{"formula": "BaMgCdTe3", "sg": "#63", "case": "neutral missing cadmium atom (VCd), Cd-rich conditions", "xc": "DFT (r2SCAN)", "defect formation enthalpy ΔH_f [eV]": 1.56}
{"formula": "AgZnGaTe3", "sg": "#8", "case": "neutral missing tellurium atom (VTe), Te-rich conditions", "xc": "r²SCAN+rVV10", "defect formation enthalpy ΔH_f [eV]": 1.81}
{"formula": "La2WMoN6", "sg": "#5", "case": "neutral missing nitrogen atom (VN), N-rich conditions", "xc": "DFT (r2SCAN)", "defect formation enthalpy ΔH_f [eV]": 2.66}
{"formula": "Ni9Al4Si12", "sg": "#216", "case": "neutral missing nickel atom (VNi), Ni-rich conditions", "xc": "DFT (r2SCAN)", "defect formation enthalpy ΔH_f [eV]": -0.29}